compound, symmetry, system, functional, remark, result
amorphous phase of Mo₃₆Si₂₄O₄₀, -, melt-quenched, PBEsol, "its elements have begun to separate, so it may depend on the cell's size; a learned potential made the glass", shortest distance from Si to the nearest Si 2.33 Å; shortest distance from Si to the nearest Mo 2.35 Å; shortest distance from Si to the nearest O 1.57 Å; shortest distance from Mo to the nearest Mo 2.27 Å; shortest distance from Mo to the nearest O 1.92 Å; shortest distance from O to the nearest O 2.31 Å
amorphous Mo48Si12O40, -, melt-quenched, PBEsol, "its elements have begun to separate, so it may depend on the cell's size; a learned potential made the glass", shortest distance from Si to the nearest Si 2.38 Å; shortest distance from Si to the nearest O 1.58 Å; shortest distance from Si to the nearest Mo 2.37 Å; shortest distance from O to the nearest O 2.29 Å; shortest distance from O to the nearest Mo 1.89 Å; shortest distance from Mo to the nearest Mo 2.27 Å
TiSi, Pnma, "randomly placed Ti atoms on Si sites, 12.0 per 100 lattice sites, or 24% of the Si sites, begun with parallel moments", PBEsol, "the lattice partly rebuilt itself on relaxing; a cell changed shape, which a film might not allow; relaxed without spin", shortest distance from Si to the nearest Si 2.35 Å; shortest distance from Si to the nearest Ti 2.42 Å; shortest distance from Ti to the nearest Ti 2.42 Å